With r2SCAN, we obtain for BeB2ON2 (Cmc21) a calculated electronic band gap of 6.87 eV.

With r2SCAN, we obtain for MgTa2O4 (Pbcn, No. 60) a calculated electronic band gap of 1.88 eV.

Calculations on RuOs3Al12 (Amm2, No. 38) with HSE06 yield a calculated electronic band gap of 0.73 eV.

Calculations on MgHfSb2O8 (Immm) with DD-r²SCANH with spin-orbit coupling yield a calculated electronic band gap of 4.78 eV.

With r2SCAN, we obtain for Ta2O3N (Pn-3m) a calculated electronic band gap of 0.00 eV.

With HSE06, we obtain for Zr2Co2SnTe (Pmc2_1, No. 26) a calculated electronic band gap of 0.00 eV.

With r2SCAN, we obtain for VRu2Rh8Ir (I4/mmm, No. 139) a calculated electronic band gap of 0.00 eV.

Calculations on SnGeTe2 (R3m) with HSE06 yield a calculated electronic band gap of 0.66 eV.